Computed values

crystal  method  nearest surface Cu distance from adsorbate O [angstrom]  length of the longest C-H bond within the adsorbed species [angstrom]  d(C–C) in the adsorbate [angstrom]  C–O bond length in the adsorbate [angstrom]
CH₃CHO adsorbed on the Cu(111) surface  rev-vdW-DF2  2.18  1.12  1.49  1.23